Computed values

## Te2O5 (P21), Ta on Te's site
the study of a defect (r²SCAN, against HSE06's band edges, with one trapped carrier's self-interaction removed) results
ΔEf of the defect at midgap under optimal growth conditions for its formation: 0.89 eV